DFT results

AgCuNiSn in Pmm2, no. 25 by LAK => electronic density of states near the Fermi level (within about 0.4 eV) 0.407 states/eV per atom
Ti2NbCo9 in Cmmm, no. 65 by r2SCAN => electronic density of states near the Fermi level (within about 0.4 eV) 1.073 states/eV per atom